Calculated properties

MoSi₄W(100) surface [C2/m], 11.7 Å thin film by PBE -> work function 4.5 eV